crystal, space group, case, method, result
Mg2(BH4)F3, R-3, -, r2SCAN+rVV10, density 1.65 g/cm³; energy above competing phases 98 meV/atom; cohesive energy 3.98 eV/atom
Li2Pt2Ga3Sn, R3m, -, DFT-r2SCAN, density 9.94 g/cm³; cohesive energy 3.85 eV/atom; states at Fermi level 0.19 per eV per atom
Rb3Fe2Br2Cl7, C2/m, -, r2SCAN+U+rVV10, density 3.49 g/cm³; energy above competing phases -7 meV/atom
Ti7F27, C2, -, r2SCAN+U, density 2.07 g/cm³; energy above competing phases 25 meV/atom
RbFe3O6, P6_3/m, -, r2SCAN+U, density 3.83 g/cm³; energy above competing phases 98 meV/atom
CoNiH2, R-3m, -, DFT-r2SCAN, density 7.74 g/cm³; energy above competing phases 69 meV/atom; cohesive energy 3.46 eV/atom; states at Fermi level 0.50 per eV per atom
LiFe6PdN2, P4/mmm, -, DFT-r2SCAN, density 7.15 g/cm³; energy above competing phases 33 meV/atom; cohesive energy 4.50 eV/atom; states at Fermi level 0.45 per eV per atom
K2VBr2Cl4, I4/m, -, r2SCAN+U, density 2.86 g/cm³; energy above competing phases 13 meV/atom
Hf2GeO6, C2/c, -, DFT-r2SCAN, density 8.95 g/cm³; energy above competing phases 35 meV/atom; cohesive energy 6.86 eV/atom
LuAuIn, P-62m, nonmagnetic calculation, DFT-r2SCAN, density 12.37 g/cm³; cohesive energy 4.18 eV/atom; states at Fermi level 0.30 per eV per atom
Ta3B, Cmcm, -, DFT-r2SCAN, density 15.36 g/cm³; energy above competing phases 119 meV/atom; cohesive energy 7.86 eV/atom; states at Fermi level 0.47 per eV per atom
BaAu, Pnma, -, DFT-PBE, density 8.12 g/cm³; energy above competing phases -48 meV/atom; cohesive energy 3.21 eV/atom; states at Fermi level 0.65 per eV per atom
HP2O2F3, P-1, -, r2SCAN+D3, density 2.29 g/cm³
Mo5O14Cl2, Cm, -, r2SCAN+rVV10, density 4.21 g/cm³; energy above competing phases 29 meV/atom; cohesive energy 5.42 eV/atom
LaNiPO, P4/nmm, -, r2SCAN+rVV10, density 6.21 g/cm³; energy above competing phases -40 meV/atom; cohesive energy 6.03 eV/atom; states at Fermi level 0.33 per eV per atom
Fr2Rb2V3F10, I4/mmm, -, r2SCAN+U, density 5.53 g/cm³; energy above competing phases 3 meV/atom